monoclinic NbWTi2O8 [Pm, No. 6]; LDA; atomic volume 10.7 Å³ per atom
orthorhombic ordered NiGe0.5Si0.5 [Pmn2_1, No. 31]; GGA-PBE; atomic volume 13.0 Å³ per atom
epsilon-Ti2N [P42/mnm], (100) surface, 7.4 Å film; GGA-PBE; E_vac − EF 3.29 eV
rhombohedral ordered Mg0.5Zn0.5O [R-3m, No. 166], neutral oxygen vacancy, 28-atom cell, from the pure elements; r²SCAN; defect formation energy 5.70 eV
rhombohedral AuCd [R-3m, No. 166], neutral cadmium vacancy, 32-atom cell; WC; density of electronic states g(E) within roughly 0.4 eV on either side of the Fermi level 0.288 states/eV per atom
AlGa3P4 [P-43m], Cd substituting for Al, 1 in 4; GGA-PBEsol; a-axis length 5.465 angstrom; average distance from the dopant site to its 4 nearest neighbors 2.484 angstrom; ΔV_atom/V_atom 1.064 %
hexagonal KMo2AgC2 [P-6m2, No. 187], neutral carbon vacancy, 24-atom cell, from the pure elements; PET-MAD-S 1.6 (machine-learned potential); defect formation energy 1.12 eV
monoclinic PtPdSi2 [P2_1/m, No. 11]; GGA-PBEsol; atomic volume 14.9 Å³ per atom
rhombohedral ordered In0.5Ga0.5N(11-20) surface [R3m, No. 160], 5.1 Å film; GGA-PBE; ionization energy 5.11 eV
cubic ThPdSn [F-43m, No. 216]; PET-OMat-S (machine-learned potential); atomic volume 26.2 Å³ per atom
trigonal BaSr2Sn3O9 [P-3m1, No. 164]; GGA-PBE; formation energy -2.17 eV atom⁻¹
γ′-TiCo3(1 1 1) surface, 10.2 Å film; GGA-PBEsol; net spin moment 0.72 μB/atom
monoclinic ordered W0.75Mo0.25Te2 [Pm, No. 6]; PBE+D3(BJ); a-axis length 6.274 angstrom; unit cell dimension b 3.483 angstrom; unit cell dimension c 13.55 angstrom
SnPtSe4, bismuth replacing tin in a sheet, 16.7% Bi; GGA-PBEsol; density of electronic states g(E) within roughly 0.4 eV on either side of the Fermi level 0.122 states/eV per atom
rhombohedral iron palladium(10-10) surface [R-3m, No. 166], 6.3 Å film; GGA-PBE; mean distance to the closest neighbouring atom 2.531 angstrom; slab thickness d between the centres of the outermost atoms 5.108 angstrom; minimum interatomic distance 2.412 angstrom
monoclinic ordered Ga0.4Al0.6As0.2Sb0.8 [Cm, No. 8], neutral antimony vacancy (site 2 of 4), 30-atom cell, from the pure elements; GGA-PBE (remark: doubtful: it includes the strain energy of another functional's geometry); defect formation energy 2.22 eV
CsCl-type rubidium bromide(1 1 0) surface, 11.5 Å film; GGA-PBEsol (remark: doubtful); mean distance to the closest neighbouring atom 3.537 angstrom; slab thickness d between the centres of the outermost atoms 8.782 angstrom; minimum interatomic distance 3.535 angstrom
monoclinic Na3BiO4 [P2/c, No. 13], silver replacing sodium (site 3 of 3), 1 in 12; PET-OMat-S (machine-learned potential); ΔE_sub 2.74 eV
trigonal ordered W0.5Mo0.5S1.5Te0.5 [P3m1, No. 156], under -1.5% of biaxial strain in the (0001) plane (on the ordered crystal's own axes); HSEsol; calculated max. energy gap near EF 0.968 eV; calculated energy gap between occupied and unoccupied states 0.968 eV
Pb3S2Se [P-1], neutral S vacancy (site 1 of 3), 36-atom cell, from the pure elements; LDA (remark: doubtful: it includes the strain energy of another functional's geometry); defect formation energy 2.64 eV
rock-salt BaS [Fm-3m]; PBE0@PBE; calculated E_gap 3.75 eV; vs expt.: band gap = 3.8 eV (rock salt)
rhombohedral ordered InSe0.5S0.5 [R3m, No. 160], 2D sheet, 2 layers; PBE+D3(BJ); mean distance to the closest neighbouring atom 2.593 angstrom; geometric thickness (center to center of the outermost atoms) 13.48 angstrom; average spacing between adjacent layers 8.206 angstrom
rhombohedral Ge2BiSbS5 [R3m, No. 160], neutral antimony on the bismuth site, 36-atom cell, from the pure elements; vdW-DF (remark: doubtful: it includes the strain energy of another functional's geometry); defect formation energy 0.11 eV
monoclinic Pt3Ni5Si8 [Pm, No. 6]; r²SCAN; density of electronic states g(E) within roughly 0.4 eV on either side of the Fermi level 0.287 states/eV per atom
InGaSeTe [P3m1]; SevenNet-0+D3(BJ) (machine-learned potential); c44 3.91 GPa; polycrystalline Poisson's ratio ν (Hill average) 0.353
half-Heusler LuPtBi(1 1 0) surface [F-43m, No. 216], 4.7 Å film; optB88-vdW (remark: doubtful: it includes the strain energy of another functional's geometry); γ_surf 1.05 J/m²
rhombohedral iron(III) oxide [R-3c, No. 167], nickel replacing iron, 25% Ni; GGA-PBEsol (remark: doubtful); density of electronic states g(E) within roughly 0.4 eV on either side of the Fermi level 0.678 states/eV per atom; spin polarization near EF -76.06 %; total spin magnetic moment of the cell 2.001 Bohr magnetons; maximum atom-resolved spin moment 1.009 Bohr magnetons
tetragonal ordered Ga0.8Al0.2P(1 0 0) surface [I-4m2, No. 119], 3.9 Å film; GGA-PBEsol; mean distance to the closest neighbouring atom 2.285 angstrom; slab thickness d between the centres of the outermost atoms 2.831 angstrom; minimum interatomic distance 2.279 angstrom
monoclinic In6Al(1 0 0) surface [C2/m, No. 12], 11.7 Å film; rev-vdW-DF2; E_vac − EF 4.06 eV
MnNiCl4, indium replacing manganese in a sheet, 25% In; GGA-PBE; E_vac − E_CBM 5.10 eV
monoclinic ordered CdS0.4Se0.2Te0.4 [Cm, No. 8], arsenic replacing tellurium (site 2 of 2), 1 in 6; GGA-PBEsol (remark: doubtful); total spin magnetic moment of the cell 0.412 Bohr magnetons; maximum atom-resolved spin moment 0.056 Bohr magnetons
orthorhombic boron nitride [Fmm2, No. 42], 2D sheet, 4 layers; r2SCAN+rVV10; E_vac − E_CBM 1.72 eV; vs expt.: BN (cubic, F-43m): electron affinity = -0.3 eV